DFT-r2SCAN gives CdAl4P4Se in R3m an electron-phonon coupling λ with 0.05 holes per atom in r2SCAN of 0.267, a logarithmic mean energy of the phonons that couple with 0.05 holes per atom in r2SCAN of 19.7 meV, a superconducting temperature by anisotropic theory with 0.05 holes per atom in r2SCAN of 0.0 K and a superconducting temperature with 0.05 holes per atom in r2SCAN of 0.0 K. DFT-r2SCAN gives In2AlP3 in I-4m2 an electron-phonon coupling λ with 0.05 holes per atom in r2SCAN of 0.236, a logarithmic mean energy of the phonons that couple with 0.05 holes per atom in r2SCAN of 18.3 meV, a superconducting temperature by anisotropic theory with 0.05 holes per atom in r2SCAN of 0.0 K and a superconducting temperature with 0.05 holes per atom in r2SCAN of 0.0 K. DFT-r2SCAN gives AlTe in R3m an electron-phonon coupling λ with 0.05 holes per atom in r2SCAN of 0.212, a logarithmic mean energy of the phonons that couple with 0.05 holes per atom in r2SCAN of 11.2 meV, a superconducting temperature by anisotropic theory with 0.05 holes per atom in r2SCAN of 0.0 K and a superconducting temperature with 0.05 holes per atom in r2SCAN of 0.0 K. DFT-r2SCAN predicts that Ag2HgSiTe2Se2 in C2 has an electron-phonon coupling λ with 0.05 holes per atom in r2SCAN of 0.491, a logarithmic mean energy of the phonons that couple with 0.05 holes per atom in r2SCAN of 4.3 meV, a superconducting temperature by anisotropic theory with 0.05 holes per atom in r2SCAN of 0.5 K and a superconducting temperature with 0.05 holes per atom in r2SCAN of 0.4 K. DFT-r2SCAN predicts that CdPo in F-43m has an electron-phonon coupling λ with 0.05 holes per atom in r2SCAN of 0.25, a logarithmic mean energy of the phonons that couple with 0.05 holes per atom in r2SCAN of 3.3 meV, a superconducting temperature by anisotropic theory with 0.05 holes per atom in r2SCAN of 0.0 K and a superconducting temperature with 0.05 holes per atom in r2SCAN of 0.0 K. DFT-r2SCAN gives BaYCuS3 in Cmcm an electron-phonon coupling λ with 0.05 holes per atom in r2SCAN of 0.129, a logarithmic mean energy of the phonons that couple with 0.05 holes per atom in r2SCAN of 15.2 meV, a superconducting temperature by anisotropic theory with 0.05 holes per atom in r2SCAN of 0.0 K and a superconducting temperature with 0.05 holes per atom in r2SCAN of 0.0 K. DFT-r2SCAN gives CdGa4Sb4Se in R3m an electron-phonon coupling λ with 0.05 holes per atom in r2SCAN of 0.262, a logarithmic mean energy of the phonons that couple with 0.05 holes per atom in r2SCAN of 12.9 meV, a superconducting temperature by anisotropic theory with 0.05 holes per atom in r2SCAN of 0.0 K and a superconducting temperature with 0.05 holes per atom in r2SCAN of 0.0 K. DFT-r2SCAN predicts that Cu4HfTe4 in I-42m has an electron-phonon coupling λ with 0.05 holes per atom in r2SCAN of 0.251, a logarithmic mean energy of the phonons that couple with 0.05 holes per atom in r2SCAN of 11.1 meV, a superconducting temperature by anisotropic theory with 0.05 holes per atom in r2SCAN of 0.0 K and a superconducting temperature with 0.05 holes per atom in r2SCAN of 0.0 K. DFT-r2SCAN gives Cu2CdGeTe3S in Cm an electron-phonon coupling λ with 0.05 holes per atom in r2SCAN of 0.191, a logarithmic mean energy of the phonons that couple with 0.05 holes per atom in r2SCAN of 9.8 meV, a superconducting temperature by anisotropic theory with 0.05 holes per atom in r2SCAN of 0.0 K and a superconducting temperature with 0.05 holes per atom in r2SCAN of 0.0 K. DFT-r2SCAN predicts that HgIn4As4Se in R3m has an electron-phonon coupling λ with 0.05 holes per atom in r2SCAN of 0.196, a logarithmic mean energy of the phonons that couple with 0.05 holes per atom in r2SCAN of 10.5 meV, a superconducting temperature by anisotropic theory with 0.05 holes per atom in r2SCAN of 0.0 K and a superconducting temperature with 0.05 holes per atom in r2SCAN of 0.0 K. DFT-r2SCAN gives rhombohedral antimony selenide in R-3m an electron-phonon coupling λ with 0.05 holes per atom in r2SCAN of 0.585, a logarithmic mean energy of the phonons that couple with 0.05 holes per atom in r2SCAN of 7.6 meV, a superconducting temperature by anisotropic theory with 0.05 holes per atom in r2SCAN of 1.9 K and a superconducting temperature with 0.05 holes per atom in r2SCAN of 1.7 K. DFT-r2SCAN gives AgHg2BS4 in Pmn21 an electron-phonon coupling λ with 0.05 holes per atom in r2SCAN of 0.507, a logarithmic mean energy of the phonons that couple with 0.05 holes per atom in r2SCAN of 9.7 meV, a superconducting temperature by anisotropic theory with 0.05 holes per atom in r2SCAN of 1.1 K and a superconducting temperature with 0.05 holes per atom in r2SCAN of 1.0 K. DFT-r2SCAN predicts that Cu2SnSe2S in Cmc2_1 has an electron-phonon coupling λ with 0.05 holes per atom in r2SCAN of 0.143, a logarithmic mean energy of the phonons that couple with 0.05 holes per atom in r2SCAN of 11.9 meV, a superconducting temperature by anisotropic theory with 0.05 holes per atom in r2SCAN of 0.0 K and a superconducting temperature with 0.05 holes per atom in r2SCAN of 0.0 K. DFT-r2SCAN predicts that Ag3Hg2In3Te8 in P-4 has an electron-phonon coupling λ with 0.05 holes per atom in r2SCAN of 0.161, a logarithmic mean energy of the phonons that couple with 0.05 holes per atom in r2SCAN of 5.2 meV, a superconducting temperature by anisotropic theory with 0.05 holes per atom in r2SCAN of 0.0 K and a superconducting temperature with 0.05 holes per atom in r2SCAN of 0.0 K. DFT-r2SCAN predicts that ordered CuInSe1.5S0.5 in C2 has an electron-phonon coupling λ with 0.05 holes per atom in r2SCAN of 0.114, a logarithmic mean energy of the phonons that couple with 0.05 holes per atom in r2SCAN of 10.0 meV, a superconducting temperature by anisotropic theory with 0.05 holes per atom in r2SCAN of 0.0 K and a superconducting temperature with 0.05 holes per atom in r2SCAN of 0.0 K. DFT-r2SCAN gives Hg3TeS2 in Cc an electron-phonon coupling λ with 0.05 holes per atom in r2SCAN of 0.215, a logarithmic mean energy of the phonons that couple with 0.05 holes per atom in r2SCAN of 5.6 meV, a superconducting temperature by anisotropic theory with 0.05 holes per atom in r2SCAN of 0.0 K and a superconducting temperature with 0.05 holes per atom in r2SCAN of 0.0 K. DFT-r2SCAN predicts that ordered Hg0.75Zn0.25Te in I-42m has an electron-phonon coupling λ with 0.05 holes per atom in r2SCAN of 0.157, a logarithmic mean energy of the phonons that couple with 0.05 holes per atom in r2SCAN of 5.6 meV, a superconducting temperature by anisotropic theory with 0.05 holes per atom in r2SCAN of 0.0 K and a superconducting temperature with 0.05 holes per atom in r2SCAN of 0.0 K. DFT-r2SCAN gives Ag2HgSiSe2S2 in C2 an electron-phonon coupling λ with 0.05 holes per atom in r2SCAN of 0.654, a logarithmic mean energy of the phonons that couple with 0.05 holes per atom in r2SCAN of 5.0 meV, a superconducting temperature by anisotropic theory with 0.05 holes per atom in r2SCAN of 1.4 K and a superconducting temperature with 0.05 holes per atom in r2SCAN of 1.3 K. DFT-r2SCAN gives zinc-blende beryllium polonide in F-43m an electron-phonon coupling λ with 0.05 holes per atom in r2SCAN of 0.284, a logarithmic mean energy of the phonons that couple with 0.05 holes per atom in r2SCAN of 22.1 meV, a superconducting temperature by anisotropic theory with 0.05 holes per atom in r2SCAN of 0.0 K and a superconducting temperature with 0.05 holes per atom in r2SCAN of 0.0 K. DFT-r2SCAN gives ordered In0.75Ga0.25P in P-43m an electron-phonon coupling λ with 0.05 holes per atom in r2SCAN of 0.184, a logarithmic mean energy of the phonons that couple with 0.05 holes per atom in r2SCAN of 16.7 meV, a superconducting temperature by anisotropic theory with 0.05 holes per atom in r2SCAN of 0.0 K and a superconducting temperature with 0.05 holes per atom in r2SCAN of 0.0 K. DFT-r2SCAN predicts that Ca3MgSe4 in P4/mmm has an electron-phonon coupling λ with 0.05 holes per atom in r2SCAN of 0.218, a logarithmic mean energy of the phonons that couple with 0.05 holes per atom in r2SCAN of 11.7 meV, a superconducting temperature by anisotropic theory with 0.05 holes per atom in r2SCAN of 0.0 K and a superconducting temperature with 0.05 holes per atom in r2SCAN of 0.0 K. DFT-r2SCAN predicts that BeSnP2 in I-42d has an electron-phonon coupling λ with 0.05 holes per atom in r2SCAN of 0.274, a logarithmic mean energy of the phonons that couple with 0.05 holes per atom in r2SCAN of 31.7 meV, a superconducting temperature by anisotropic theory with 0.05 holes per atom in r2SCAN of 0.0 K and a superconducting temperature with 0.05 holes per atom in r2SCAN of 0.0 K. DFT-r2SCAN predicts that Ag2HgGeSe2S2 in C2 has an electron-phonon coupling λ with 0.05 holes per atom in r2SCAN of 0.427, a logarithmic mean energy of the phonons that couple with 0.05 holes per atom in r2SCAN of 6.7 meV, a superconducting temperature by anisotropic theory with 0.05 holes per atom in r2SCAN of 0.4 K and a superconducting temperature with 0.05 holes per atom in r2SCAN of 0.4 K. DFT-r2SCAN predicts that chalcopyrite silver gallium telluride has an electron-phonon coupling λ with 0.05 holes per atom in r2SCAN of 0.199, a logarithmic mean energy of the phonons that couple with 0.05 holes per atom in r2SCAN of 7.1 meV, a superconducting temperature by anisotropic theory with 0.05 holes per atom in r2SCAN of 0.0 K and a superconducting temperature with 0.05 holes per atom in r2SCAN of 0.0 K. DFT-r2SCAN gives ordered InSb0.5P0.5 in I-42d an electron-phonon coupling λ with 0.05 holes per atom in r2SCAN of 0.244, a logarithmic mean energy of the phonons that couple with 0.05 holes per atom in r2SCAN of 11.7 meV, a superconducting temperature by anisotropic theory with 0.05 holes per atom in r2SCAN of 0.0 K and a superconducting temperature with 0.05 holes per atom in r2SCAN of 0.0 K. DFT-r2SCAN predicts that ordered In0.25Ga0.75Sb in P-43m has an electron-phonon coupling λ with 0.05 holes per atom in r2SCAN of 0.211, a logarithmic mean energy of the phonons that couple with 0.05 holes per atom in r2SCAN of 12.4 meV, a superconducting temperature by anisotropic theory with 0.05 holes per atom in r2SCAN of 0.0 K and a superconducting temperature with 0.05 holes per atom in r2SCAN of 0.0 K. DFT-r2SCAN predicts that wurtzite zinc selenide has an electron-phonon coupling λ with 0.05 holes per atom in r2SCAN of 0.149, a logarithmic mean energy of the phonons that couple with 0.05 holes per atom in r2SCAN of 10.9 meV, a superconducting temperature by anisotropic theory with 0.05 holes per atom in r2SCAN of 0.0 K and a superconducting temperature with 0.05 holes per atom in r2SCAN of 0.0 K. DFT-r2SCAN gives Ca3Ac2Sn4 in P2_1/c an electron-phonon coupling λ with 0.05 holes per atom in r2SCAN of 0.31, a logarithmic mean energy of the phonons that couple with 0.05 holes per atom in r2SCAN of 11.1 meV, a superconducting temperature by anisotropic theory with 0.05 holes per atom in r2SCAN of 0.0 K and a superconducting temperature with 0.05 holes per atom in r2SCAN of 0.0 K. DFT-r2SCAN predicts that Cu2HgGeSe2S2 in C2 has an electron-phonon coupling λ with 0.05 holes per atom in r2SCAN of 0.148, a logarithmic mean energy of the phonons that couple with 0.05 holes per atom in r2SCAN of 11.4 meV, a superconducting temperature by anisotropic theory with 0.05 holes per atom in r2SCAN of 0.0 K and a superconducting temperature with 0.05 holes per atom in r2SCAN of 0.0 K. DFT-r2SCAN predicts that chalcopyrite silver aluminum telluride has an electron-phonon coupling λ with 0.05 holes per atom in r2SCAN of 0.251, a logarithmic mean energy of the phonons that couple with 0.05 holes per atom in r2SCAN of 8.3 meV, a superconducting temperature by anisotropic theory with 0.05 holes per atom in r2SCAN of 0.0 K and a superconducting temperature with 0.05 holes per atom in r2SCAN of 0.0 K.